Simulation summary

| compound | symmetry | case | functional | energy of substitution [eV] |
|---|---|---|---|---|
| rhombohedral Sb$_{2}$Se$_{2}$Te | R3m, rhombohedral | As-for-Sb substitution (As$_\text{Sb}$) (next to 3 Se and 3 Te), 1 in 14 | rVV10 | 0.33 |